DFT results

[r2SCAN with the gap of HSE06, with independent particles] MgAl2GeN4 (I-42m): k (film, λ = 365 nm) = 0.00, thin-film refractive index (n) at λ = 365 nm = 2.19
[r2SCAN, with independent particles] HfSb (Cmcm, No. 63): k (film, λ = 365 nm) = 2.30, thin-film refractive index (n) at λ = 365 nm = 3.08
[r2SCAN, with independent particles] PbTe2 (R-3m, No. 166): k (film, λ = 365 nm) = 2.17, thin-film refractive index (n) at λ = 365 nm = 2.40
[r2SCAN with the gap of HSE06, with independent particles] Ir3NdBa4O12 (C2/m, No. 12): k (film, λ = 365 nm) = 0.44, thin-film refractive index (n) at λ = 365 nm = 1.34
[r2SCAN, with independent particles] ZnEr2Ge4 (Amm2, No. 38): k (film, λ = 365 nm) = 3.09, thin-film refractive index (n) at λ = 365 nm = 2.68
[r2SCAN, with independent particles] TlEr3S (Pnma, No. 62): k (film, λ = 365 nm) = 1.69, thin-film refractive index (n) at λ = 365 nm = 2.03
[r2SCAN, with independent particles] HgCu2Nd2 (P4/mbm, No. 127): k (film, λ = 365 nm) = 2.60, thin-film refractive index (n) at λ = 365 nm = 2.43
[r2SCAN, with independent particles] Pb8Li4K (I4/mmm, No. 139): k (film, λ = 365 nm) = 3.29, thin-film refractive index (n) at λ = 365 nm = 1.59
[r2SCAN, with independent particles] Sc2Fe3Ir (P63/mmc): k (film, λ = 365 nm) = 3.01, thin-film refractive index (n) at λ = 365 nm = 2.59
[r2SCAN+U with the gap of HSE06, with independent particles] trirutile WCr2O6: k (film, λ = 365 nm) = 0.15, thin-film refractive index (n) at λ = 365 nm = 2.97
[r2SCAN, with independent particles] InFe2Y4Ge4 (C2/m, No. 12): k (film, λ = 365 nm) = 2.44, thin-film refractive index (n) at λ = 365 nm = 2.74
[r2SCAN+rVV10 with the gap of HSE06, with independent particles] RbLiBeTe2 (I-4m2): k (film, λ = 365 nm) = 0.16, thin-film refractive index (n) at λ = 365 nm = 2.86
[r2SCAN+rVV10, with independent particles] ordered Hg0.75Cd0.25Te (P-43m, No. 215): k (film, λ = 365 nm) = 1.26, thin-film refractive index (n) at λ = 365 nm = 2.67
[r2SCAN, with independent particles] TlDy2 (Pmmn, No. 59): k (film, λ = 365 nm) = 2.30, thin-film refractive index (n) at λ = 365 nm = 2.60
[r2SCAN with the gap of HSE06, with independent particles] Sr2GdRuO6 (P21/c): k (film, λ = 365 nm) = 0.59, thin-film refractive index (n) at λ = 365 nm = 2.44
[r2SCAN, with independent particles] Sr2LiGe (R3m, No. 160): k (film, λ = 365 nm) = 1.69, thin-film refractive index (n) at λ = 365 nm = 1.44
[r2SCAN, with independent particles] Cu6ScSi2 (P4/mmm, No. 123): k (film, λ = 365 nm) = 2.77, thin-film refractive index (n) at λ = 365 nm = 2.02
[r2SCAN, with independent particles] GaAu6Li2 (P4_2/mnm, No. 136): k (film, λ = 365 nm) = 2.21, thin-film refractive index (n) at λ = 365 nm = 1.53
[r2SCAN, with independent particles] Al3NiHf2 (R-3m, No. 166): k (film, λ = 365 nm) = 2.46, thin-film refractive index (n) at λ = 365 nm = 2.55
[r2SCAN+D4, with independent particles] 1T-RhTe2: k (film, λ = 365 nm) = 2.66, thin-film refractive index (n) at λ = 365 nm = 1.71
[r2SCAN+U with the gap of HSE06, with independent particles] BiNiO3 (P-1): k (film, λ = 365 nm) = 0.63, thin-film refractive index (n) at λ = 365 nm = 2.37
[r2SCAN, with independent particles] Ti4AlON2 (P6_3/mmc, No. 194): k (film, λ = 365 nm) = 2.13, thin-film refractive index (n) at λ = 365 nm = 1.56
[r2SCAN, with independent particles] FeMn2B2 (P4/mbm, No. 127): k (film, λ = 365 nm) = 2.57, thin-film refractive index (n) at λ = 365 nm = 2.45
[r2SCAN+rVV10, with independent particles] InAs2Se6 (C2/c, No. 15): k (film, λ = 365 nm) = 1.62, thin-film refractive index (n) at λ = 365 nm = 2.67